Calculated properties

Formula, Symmetry, Case, Method, Remark, Result
wurtzite SiGe, -, "+2.4% biaxial strain parallel to (0001), zero out-of-plane strain", PET-OMat-S (machine-learned potential), -, "energy relative to the unstrained cell 14.09 meV/atom; mean in-plane stress, positive in tension 4.057 GPa"
MgLi2SiTe4, #121, "ε_[100] = +2%, uniaxial", LDA, -, "energy relative to the unstrained cell 0.763 meV/atom; uniaxial stress, positive in tension 0.444 GPa"
B19 MoIr, Pmma, -3% uniaxial strain along [001], r²SCAN+SOC, doubtful, energy relative to the unstrained cell 21.81 meV/atom
2H-GaP, -, -1.5% biaxial strain parallel to (10-10), LDA, -, "energy relative to the unstrained cell 5.606 meV/atom; mean in-plane stress, positive in tension -3.093 GPa"
rutile SnO2, -, "ε_[001] = -3%, uniaxial", PBEsol, -, "energy relative to the unstrained cell 11.18 meV/atom; uniaxial stress, positive in tension -9.776 GPa"
Cu2CdSiS2Te2, #5, "ε_[001] = +1%, uniaxial", PBEsol, -, "energy relative to the unstrained cell 0.342 meV/atom; uniaxial stress, positive in tension 0.489 GPa"
AlBAsSb, #25, -1% biaxial strain parallel to (001), PET-MAD-S 1.6 (machine-learned potential), -, "energy relative to the unstrained cell 1.643 meV/atom; mean in-plane stress, positive in tension -1.292 GPa"
SnPb2CGe2, #119, shear strain of +5.4% between the [001] and [110] directions, MACE-MPA-0 (machine-learned potential), -, energy relative to the unstrained cell 6.344 meV/atom; shear stress 1.433 GPa